First-principles data

HfZrAs2S2 (Imm2); r²SCAN (remark: metallic, and in good metals electrons carry most of the heat); bulk over shear modulus 1.52; longitudinal sound speed 5.43 km/s; transverse sound speed 3.22 km/s; mean sound speed 3.56 km/s; Debye temperature 397 K; minimum lattice thermal conductivity 0.92 W/(m K)
Hf3NiPd2Al3 (P-62m); r²SCAN (remark: metallic, and in good metals electrons carry most of the heat); bulk over shear modulus 2.00; longitudinal sound speed 5.14 km/s; transverse sound speed 2.82 km/s; mean sound speed 3.14 km/s; Debye temperature 366 K; minimum lattice thermal conductivity 0.92 W/(m K)
Ca5AuSi2 (I4/mcm); r²SCAN (remark: metallic, and in good metals electrons carry most of the heat); bulk over shear modulus 1.69; longitudinal sound speed 4.70 km/s; transverse sound speed 2.70 km/s; mean sound speed 3.00 km/s; Debye temperature 297 K; minimum lattice thermal conductivity 0.62 W/(m K)
Sc2Pd4In3 (P-3m1); r²SCAN (remark: metallic, and in good metals electrons carry most of the heat); bulk over shear modulus 4.21; longitudinal sound speed 4.18 km/s; transverse sound speed 1.78 km/s; mean sound speed 2.01 km/s; Debye temperature 228 K; minimum lattice thermal conductivity 0.62 W/(m K)
GaAlS3 (Cc); r²SCAN; bulk over shear modulus 1.41; longitudinal sound speed 4.95 km/s; transverse sound speed 2.99 km/s; mean sound speed 3.30 km/s; Debye temperature 351 K; minimum lattice thermal conductivity 0.78 W/(m K)
CaTi11O20 (P-1); r2SCAN+U; bulk over shear modulus 2.06; longitudinal sound speed 7.61 km/s; transverse sound speed 4.13 km/s; mean sound speed 4.61 km/s; Debye temperature 615 K; minimum lattice thermal conductivity 1.8 W/(m K)
BaAg2SiTeS3 (P1); r2SCAN+rVV10; bulk over shear modulus 2.37; longitudinal sound speed 3.42 km/s; transverse sound speed 1.78 km/s; mean sound speed 1.99 km/s; Debye temperature 203 K; minimum lattice thermal conductivity 0.46 W/(m K)
Mg4Zn (I4/m); r²SCAN (remark: metallic, and in good metals electrons carry most of the heat); bulk over shear modulus 3.64; longitudinal sound speed 4.74 km/s; transverse sound speed 2.13 km/s; mean sound speed 2.40 km/s; Debye temperature 261 K; minimum lattice thermal conductivity 0.67 W/(m K)
BaCrAsO6 (P312); r2SCAN+U; bulk over shear modulus 2.42; longitudinal sound speed 5.90 km/s; transverse sound speed 3.05 km/s; mean sound speed 3.41 km/s; Debye temperature 425 K; minimum lattice thermal conductivity 1.2 W/(m K)
huanghoite-(Ce) (BaCe(CO3)2F); r2SCAN+U; bulk over shear modulus 2.11; longitudinal sound speed 5.09 km/s; transverse sound speed 2.74 km/s; mean sound speed 3.06 km/s; Debye temperature 388 K; minimum lattice thermal conductivity 1.1 W/(m K)
Sc4Ge2O (I4/mmm); r²SCAN (remark: metallic, and in good metals electrons carry most of the heat); bulk over shear modulus 1.69; longitudinal sound speed 6.43 km/s; transverse sound speed 3.70 km/s; mean sound speed 4.11 km/s; Debye temperature 466 K; minimum lattice thermal conductivity 1.1 W/(m K)
Mg3In2Al (Cmmm); r²SCAN (remark: metallic, and in good metals electrons carry most of the heat); bulk over shear modulus 2.05; longitudinal sound speed 4.45 km/s; transverse sound speed 2.42 km/s; mean sound speed 2.70 km/s; Debye temperature 289 K; minimum lattice thermal conductivity 0.67 W/(m K)
Sc2Ga3Al (Fmmm); r²SCAN (remark: metallic, and in good metals electrons carry most of the heat); bulk over shear modulus 1.48; longitudinal sound speed 5.77 km/s; transverse sound speed 3.44 km/s; mean sound speed 3.81 km/s; Debye temperature 436 K; minimum lattice thermal conductivity 1.0 W/(m K)
Hf3Pt3As4 (I-43d); r²SCAN; bulk over shear modulus 3.76; longitudinal sound speed 4.09 km/s; transverse sound speed 1.81 km/s; mean sound speed 2.05 km/s; Debye temperature 231 K; minimum lattice thermal conductivity 0.62 W/(m K)
Y2Pd3Au2 (C2/m); r²SCAN (remark: metallic, and in good metals electrons carry most of the heat); bulk over shear modulus 2.91; longitudinal sound speed 3.88 km/s; transverse sound speed 1.88 km/s; mean sound speed 2.12 km/s; Debye temperature 237 K; minimum lattice thermal conductivity 0.60 W/(m K)
Y2Pd4GaAl3 (P-4m2); r²SCAN (remark: metallic, and in good metals electrons carry most of the heat); bulk over shear modulus 5.07; longitudinal sound speed 4.62 km/s; transverse sound speed 1.83 km/s; mean sound speed 2.07 km/s; Debye temperature 234 K; minimum lattice thermal conductivity 0.66 W/(m K)
LaIr2SnAs (P4/nmm); r²SCAN (remark: metallic, and in good metals electrons carry most of the heat); bulk over shear modulus 2.67; longitudinal sound speed 4.35 km/s; transverse sound speed 2.17 km/s; mean sound speed 2.44 km/s; Debye temperature 265 K; minimum lattice thermal conductivity 0.65 W/(m K)
CeH2CP2O6 (C2/m); r2SCAN+U; bulk over shear modulus 1.64; longitudinal sound speed 4.85 km/s; transverse sound speed 2.81 km/s; mean sound speed 3.12 km/s; Debye temperature 407 K; minimum lattice thermal conductivity 1.1 W/(m K)
InNb6Te3Se5 (P-6); r²SCAN (remark: metallic, and in good metals electrons carry most of the heat); bulk over shear modulus 1.67; longitudinal sound speed 4.42 km/s; transverse sound speed 2.55 km/s; mean sound speed 2.83 km/s; Debye temperature 301 K; minimum lattice thermal conductivity 0.68 W/(m K)
YZrAs (I4/mmm); r²SCAN (remark: metallic, and in good metals electrons carry most of the heat); bulk over shear modulus 1.73; longitudinal sound speed 5.08 km/s; transverse sound speed 2.90 km/s; mean sound speed 3.22 km/s; Debye temperature 342 K; minimum lattice thermal conductivity 0.77 W/(m K)
In3AlAs4 (P-43m); r2SCAN+rVV10; bulk over shear modulus 2.03; longitudinal sound speed 4.51 km/s; transverse sound speed 2.46 km/s; mean sound speed 2.75 km/s; Debye temperature 274 K; minimum lattice thermal conductivity 0.59 W/(m K)
MgMn2Te4 (Fd-3m); r2SCAN+rVV10 (remark: metallic, and in good metals electrons carry most of the heat); bulk over shear modulus 4.71; longitudinal sound speed 3.38 km/s; transverse sound speed 1.37 km/s; mean sound speed 1.56 km/s; Debye temperature 151 K; minimum lattice thermal conductivity 0.36 W/(m K)
CaScPt2Zn2 (P-3m1); r²SCAN (remark: metallic, and in good metals electrons carry most of the heat); bulk over shear modulus 3.73; longitudinal sound speed 3.54 km/s; transverse sound speed 1.57 km/s; mean sound speed 1.78 km/s; Debye temperature 198 K; minimum lattice thermal conductivity 0.52 W/(m K)
SmCoSi3 (I4mm); r²SCAN (remark: metallic, and in good metals electrons carry most of the heat); bulk over shear modulus 1.65; longitudinal sound speed 6.16 km/s; transverse sound speed 3.57 km/s; mean sound speed 3.96 km/s; Debye temperature 469 K; minimum lattice thermal conductivity 1.2 W/(m K)